Calculated properties

According to DFT-r2SCAN, Hf3In2N2 in No. 166 has a volumetric mass density of 11.49 g/cc, a formation energy ΔEcp relative to the most competing phases of 98 meV atom⁻¹, a cohesive energy of 5.90 eV/atom and a density of states at the Fermi energy of 0.52 per eV per atom.
At the DFT-r2SCAN level, the (010) surface of RbCdGeAs2 in P-1 shows a surface energy σ of 0.31 J/m².
According to DFT-r2SCAN, Be35NbO36 in P1 has a volumetric mass density of 3.20 g/cc, a formation energy ΔEcp relative to the most competing phases of 104 meV atom⁻¹ and a cohesive energy of 6.21 eV/atom.
According to DFT-r2SCAN, the (10-2) surface of Mg4Al3Cr4SbS16 in P2/m has a surface energy σ of 0.85 J/m².
According to r²SCAN+rVV10, a neutral Te vacancy in Ba2GeTe2Se2 in P21/m has a vacancy-induced Δμ_tot of 0.00 Bohr magnetons.
According to DFT-r2SCAN, a (01-15) slab of GaAlO3 in No. 155 has a surface energy σ of 1.89 J/m².
At the r²SCAN, against HSE06's band edges level, interstitial F in pseudowollastonite-type SrGeO3 in C2/c shows a donor CTL below the CB minimum of 3.75 eV, an acceptor energy level EA measured from the top of the valence band of 1.53 eV and a distance of the deepest charge transition level from the closer band edge of 1.53 eV.
According to DFT-HSE06, Ga2SiTe in I-42d has a computed Eg (direct) of 1.54 eV.